DFT results

*CH₃N(C)CH₂ → *CH₃N(C)CH + *H over Ru(0001) by rev-vdW-DF2 (remark: this method missed its lab check) → transition-state energy relative to the adsorbed reactant 0.63 eV